Simulation summary

According to HSE06 hybrid DFT, Ag_i in zinc-blende ZnSe [F-43m, No. 216] has a minimum Ag–Zn interatomic distance in charge state +1 of 2.64 Å.